Simulation summary

[r²SCAN] ScO₂ in No. 12: compression modulus = 191 GPa
[r2SCAN shifted to the HSE06 gap] KEuPdO₃ in No. 12: RI (long-wavelength limit) = 2.32, ion-clamped dielectric constant = 5.41, index of refraction at 589 nm = 2.80, Δn (long-wavelength limit) = 0.442, optical birefringence at 589 nm = 0.862, absorption threshold for vertical transitions at α = 1 μm⁻¹ = 2.26 eV
[r2SCAN+rVV10] Y₄AsTe₃ in No. 139: real permittivity ε′ at 633 nm = 0.79, imaginary permittivity ε″ at 633 nm = 2.2
[r2SCAN+rVV10] Na₂CdPaSe₄ in No. 10: electron effective mass = 23.00 m0
[r2SCAN+U+rVV10] Tl₂WI₂Cl₄ in No. 12: absolute value of eQV_zz/h at the iodine nucleus = 533 MHz, highest I NQR frequency = 160 MHz, EFG tensor eigenvalue Vzz for Cl = 10.8 ×10²¹ V/m², EFG asymmetry parameter η at the Cl site = 0.44, absolute value of eQV_zz/h at the chlorine nucleus = 21.3 MHz, highest Cl NQR frequency = 11.0 MHz
[r2SCAN+rVV10] Zr₂BiSb in No. 194: absolute value of eQV_zz/h at the bismuth nucleus = 68.4 MHz, highest Bi NQR frequency = 11.4 MHz, EFG tensor eigenvalue Vzz for Sb = 3.71 ×10²¹ V/m², EFG asymmetry parameter η at the Sb site = 0.00, absolute value of eQV_zz/h at the antimony nucleus = 48.8 MHz, highest Sb NQR frequency = 14.6 MHz
[r²SCAN] BaPd₅Ag₇ in No. 44: real permittivity ε′ at 633 nm = -4.8, imaginary permittivity ε″ at 633 nm = 13
[r²SCAN] Nd₃CuSnS₇ in No. 173: conduction-band density-of-states effective mass = 2.3 m0, effective density of states in the conduction band at 300 K = 8.6e+19 per cm³, energy distance from the lowest conduction band to the next = 0.17 eV, effective mass of holes = 1.3 m0, hole DOS effective mass = 2.1 m0, NV (300 K) = 7.7e+19 per cm³
[r²SCAN] YFeGa₅ in No. 123: electron occupation of the 4d subshell per yttrium atom = 2.5, EF-referenced center of mass of the occupied Y 4d partial DOS = -2.85 eV, electron occupation of the 3d subshell per iron atom = 6.9, EF-referenced center of mass of the occupied Fe 3d partial DOS = -2.38 eV, electron occupation of the 4s subshell per gallium atom = 1.1, EF-referenced center of mass of the occupied Ga 4s partial DOS = -6.50 eV
[r²SCAN] Sr₅Ni₄Zn in No. 12: mean atoms-in-molecules (AIM) basin volume for Sr = 31.1 Å^3, mean atoms-in-molecules (AIM) basin volume for Ni = 28.0 Å^3, mean atoms-in-molecules (AIM) basin volume for Zn = 19.3 Å^3
[r²SCAN] TaCoNiRh in No. 47: real permittivity ε′ at 633 nm = 20, imaginary permittivity ε″ at 633 nm = 51
[r2SCAN+rVV10] NbSe2 in R-3m: position of the reflectivity dip = 470 nm, minimum reflectance of the dip = 20 %